DFT results

With G0W0 with spin-orbit coupling, we obtain for thortveitite-type indium disilicate a calculated band gap of 5.75 eV.

Calculations on CoLuH3 (space group Cmcm) with r2SCAN with the gap of HSE06, with independent particles yield a film's extinction coefficient k at 365 nm of 2.05 and a film's refractive index n at 365 nm of 2.45.

With PBEsol, we obtain for scandium monocarbide (space group C2/c) a volume of 12.4 Å³/atom.

With rev-vdW-DF2, we obtain for B2OS2 (space group R-3m) a net magnetic moment of 0.00 μB/atom.

Calculations on TcTa (space group Pm-3m) with r²SCAN yield a formation energy of -0.58 eV/atom.

With r²SCAN, we obtain for CoS (space group P63mc) a bulk modulus of 69 GPa.

With r²SCAN, we obtain for zinc silicate-II (temperature: 300) a lattice thermal conductivity in its best direction at 300 K by the Boltzmann equation in r2SCAN of 11.06 W/(m K), a mean lattice thermal conductivity with one isotope of each element at 300 K by the Boltzmann equation in r2SCAN of 10.78 W/(m K), a share of the heat-carrying phonons' scattering that is by four-phonon collisions at 300 K by the Boltzmann equation in r2SCAN of 6.2 %, a free path beyond which half of the heat is carried at 300 K by the Boltzmann equation in r2SCAN of 79.8 nm, a lattice thermal conductivity along a at 300 K by the Boltzmann equation in r2SCAN of 10.25 W/(m K) and a lattice thermal conductivity along b at 300 K by the Boltzmann equation in r2SCAN of 10.25 W/(m K).

With r2SCAN+U, we obtain for VHfO3 (space group Pna21) a net magnetic moment of 0.00 μB/atom.